Calculated properties

Si-doped wurtzite Zn0.67Mg0.33O with Si on 2.08% of cation sites and charge-compensating vacancies on 2.08% of cation sites (stress-free, one quasi-random Zn30Mg16SiO48 cell) was studied in r2SCAN+rVV10, where its average Born effective charge of O perpendicular to the c axis equals -1.95 e and its mean Z*zz of O (z ∥ c) equals -2.01 e.

Within r2SCAN+rVV10, Na/Sc co-substituted wurtzite ZnO with cation-site fractions of 8.33% Na and 8.33% Sc (stress-free, one quasi-random Zn40Na4Sc4O48 cell) is found to have an average Born effective charge of O perpendicular to the c axis of -2.07 e and a mean Z*zz of O (z ∥ c) of -2.12 e.